DFT results

formula & space group & system & method & remark & result \\
\hline
Na2H8AsPO10 & Pm, #6 & - & HSE & - & theoretical energy band gap 6.26 eV \\
W2Nb3C2N3 & P3m1, #156 & - & TPSS & - & formation energy -0.74 eV/atom \\
h-ScN (11-20) & - & 5.5 Å slab & GGA-PBEsol & - & electron affinity χ 2.17 eV \\
HgSe & P3221 & P substituting for Se, 1 in 12 & PET-OMAD-S (machine-learned potential) & - & energy of substitution 1.08 eV \\
V2CaO6 (010) & C2/m, #12 & 3.7 Å slab & PET-OMat-S (machine-learned potential) & - & surface energy σ 0.38 J m⁻² \\
Al3Cu2 & R-3m, #166 & Au(Cu), Au doping level: 25% & GGA-PBE & doubtful & lattice parameter c 31.01 Å \\
Y2Sc2Ga3N7 & Imm2 & - & PET-OMat-S (machine-learned potential) & - & highest Gamma-point phonon wavenumber of the calculated cell 635.6 cm⁻¹ \\
In7N2P5 & Cm, #8 & Ge(P) (site 2 of 5), Ge doping level: 10% & GGA-PBE & - & lattice constant a 13.33 Å; length of lattice vector b 4.009 Å; lattice parameter c 12.18 Å; doped-site bond distance d_avg, averaged over the 4 nearest neighbours 2.626 Å; per-atom volume change ΔV/V_0 0.930 % \\